stannite-type CdCu₂S₄Sn, [110] axis strained uniaxially by -0.5% by PBEsol → calculated bandgap energy 0.00 eV [experimental value: unstrained CdCu2S4Sn (stannite, I-42m): band gap = 1.24 eV (300 K, direct, average or recommended value)]